DFT results

RPBE//r²SCAN+rVV10 predicts that the reaction O-H* + HfBr4 → O-HfBr3* + HBr (first ligand exchange) on monoclinic HfO2(-111) with hydroxyl coverages of 2.3 OH/nm² (terminal) and 2.3 OH/nm² (bridging) (1.31 nm² cell) (remark: r2SCAN+rVV10 missed its lab check on barriers; a lower path may exist; other bonds change too) has an activation energy from the adsorbed state of 0.50 eV, a relative energy of the transition state (zero = separated reactants) of 0.33 eV, a reverse activation barrier with an intermediate as starting state of 0.91 eV and a max(Ej − Ei) over all states i and later states j of the reaction path, including the desorbed state of 0.77 eV. rev-vdW-DF2//r²SCAN+rVV10 gives the reaction Si-H* + SiHCl3 → Si-Cl* + SiH2Cl2 (ligand's swap with surface hydrogen) on Si(100)-(2×1), with one H on each dimer atom (1.18 nm² cell) (remark: not checked against measurements) an activation energy from the adsorbed state of 1.43 eV, a transition state energy ETS referenced to the non-interacting reactants of 1.09 eV, an E(TS) − E(adsorbed products) of 1.38 eV and an overall barrier Eb (biggest climb from any state to a downstream state, up to and including desorption) of 1.43 eV.